With scalar-relativistic r2SCAN, we obtain for a pair of neutral Ge and Y atoms in vacuum (lowest electronic state located, positive if the negative end points away from Y) an electric dipole moment at an internuclear distance of 1.3 Å of 1.71 D, an electric dipole moment at an internuclear distance of 1.4 Å of 1.87 D, an electric dipole moment at an internuclear distance of 1.5 Å of 1.87 D, an electric dipole moment at an internuclear distance of 1.6 Å of 1.61 D, an electric dipole moment at an internuclear distance of 1.8 Å of 2.06 D and an electric dipole moment at an internuclear distance of 2 Å of 3.96 D.

With PBE0-D3(BJ), we obtain for gaseous BHI2 a dipole moment of the molecule, μ of 0.14 D, an energy of the highest occupied molecular orbital of -7.65 eV, a computed HOMO-LUMO separation of 5.27 eV, an E_ZPVE of 34.0 kJ/mol, a standard entropy S° at 298 K of 307 J/(mol K) and a strongest IR band position (harmonic) of 979 cm^-1.

Calculations on gaseous TeH(SH) with PBE0-D3(BJ) yield a dipole moment of the molecule, μ of 0.99 D, an energy of the highest occupied molecular orbital of -6.70 eV, a computed HOMO-LUMO separation of 4.86 eV, an E_ZPVE of 41.8 kJ/mol, a standard entropy S° at 298 K of 286 J/(mol K) and a strongest IR band position (harmonic) of 2114 cm^-1.

Calculations on gaseous [MoCp(CO)3]2 with PBE0-D3(BJ) yield a dipole moment of the molecule, μ of 0.00 D, an energy of the highest occupied molecular orbital of -6.28 eV, a computed HOMO-LUMO separation of 3.87 eV, an E_ZPVE of 585.3 kJ/mol, a standard entropy S° at 298 K of 659 J/(mol K) and a strongest IR band position (harmonic) of 2065 cm^-1.

Calculations on gaseous Si(allyl)Me3 with PBE0-D3(BJ) yield a dipole moment of the molecule, μ of 0.72 D, an energy of the highest occupied molecular orbital of -6.84 eV, a computed HOMO-LUMO separation of 6.59 eV, an E_ZPVE of 475.6 kJ/mol, a standard entropy S° at 298 K of 428 J/(mol K) and a strongest IR band position (harmonic) of 870 cm^-1.

Calculations on gaseous Zn(tBu)2 (from the crystal with space group Pnma, 4 formula units per primitive cell) with rev-vdW-DF2 yield a magnitude of the molecular dipole of 0.00 D and a mean Zn-C bond length of 1.980 angstrom.

With PBE0-D3(BJ), we obtain for gaseous [InH]2 a dipole moment of the molecule, μ of 0.00 D, an energy of the highest occupied molecular orbital of -5.40 eV, a computed HOMO-LUMO separation of 3.10 eV, an E_ZPVE of 25.4 kJ/mol, a standard entropy S° at 298 K of 292 J/(mol K) and a strongest IR band position (harmonic) of 1011 cm^-1.

With ωB97M-V without VV10//ωB97X-D3(BJ), we obtain for gaseous Ir(PMe3) (name: (trimethylphosphine)iridium) a permanent dipole moment (PDM) of 2.07 D.

With ωB97M-V without VV10//ωB97X-D3(BJ), we obtain for gaseous SiFBrI (name: bromofluoroiodosilyl radical) a permanent dipole moment (PDM) of 0.85 D.

Calculations on a pair of neutral W and Ir atoms in vacuum (lowest electronic state located, positive if the negative end points away from Ir) with scalar-relativistic r2SCAN yield an electric dipole moment at an internuclear distance of 1.6 Å of -0.96 D, an electric dipole moment at an internuclear distance of 1.8 Å of -1.45 D and an electric dipole moment at an internuclear distance of 2 Å of -2.05 D.

Calculations on an isolated pair of neutral K and Te atoms (lowest electronic state found, positive if the Te end is positive) with scalar-relativistic r2SCAN yield an electric dipole moment at an internuclear distance of 2 Å of -6.20 D, an electric dipole moment at an internuclear distance of 2.2 Å of -7.16 D, an electric dipole moment at an internuclear distance of 2.4 Å of -7.90 D and an electric dipole moment at an internuclear distance of 2.6 Å of -8.69 D.

With scalar-relativistic r2SCAN, we obtain for a pair of neutral Co and Kr atoms in vacuum (lowest electronic state located, positive if the negative end points away from Kr) an electric dipole moment at an internuclear distance of 0.25 Å of 3.13 D, an electric dipole moment at an internuclear distance of 0.3 Å of 2.99 D, an electric dipole moment at an internuclear distance of 0.35 Å of 1.43 D, an electric dipole moment at an internuclear distance of 0.4 Å of 3.80 D, an electric dipole moment at an internuclear distance of 0.45 Å of 3.33 D and an electric dipole moment at an internuclear distance of 0.5 Å of 2.36 D.

Calculations on gaseous Zr(CH2tBu)Cl3 with PBE0-D3(BJ) yield a dipole moment of the molecule, μ of 2.16 D, an energy of the highest occupied molecular orbital of -7.82 eV, a computed HOMO-LUMO separation of 5.62 eV, an E_ZPVE of 397.1 kJ/mol, a standard entropy S° at 298 K of 495 J/(mol K) and a strongest IR band position (harmonic) of 413 cm^-1.

With PBE0-D3(BJ), we obtain for gaseous WF6(PMe3) a dipole moment of the molecule, μ of 7.46 D, an energy of the highest occupied molecular orbital of -8.30 eV, a computed HOMO-LUMO separation of 5.35 eV, an E_ZPVE of 341.4 kJ/mol, a standard entropy S° at 298 K of 518 J/(mol K) and a strongest IR band position (harmonic) of 668 cm^-1.

With scalar-relativistic r2SCAN, we obtain for a pair of neutral Al and Ar atoms in vacuum (lowest electronic state located, positive if the negative end points away from Ar) an electric dipole moment at an internuclear distance of 0.4 Å of -0.92 D, an electric dipole moment at an internuclear distance of 0.45 Å of -0.52 D, an electric dipole moment at an internuclear distance of 0.5 Å of -0.74 D, an electric dipole moment at an internuclear distance of 0.6 Å of 1.89 D, an electric dipole moment at an internuclear distance of 0.7 Å of 2.51 D and an electric dipole moment at an internuclear distance of 0.8 Å of 2.89 D.

Calculations on a pair of neutral Se and Te atoms in vacuum (lowest electronic state located, positive if the negative end points away from Te) with scalar-relativistic r2SCAN yield an electric dipole moment at an internuclear distance of 1.3 Å of -0.52 D, an electric dipole moment at an internuclear distance of 1.4 Å of -0.43 D, an electric dipole moment at an internuclear distance of 1.5 Å of -0.29 D, an electric dipole moment at an internuclear distance of 1.6 Å of -0.12 D, an electric dipole moment at an internuclear distance of 1.8 Å of 0.24 D and an electric dipole moment at an internuclear distance of 2 Å of 0.56 D.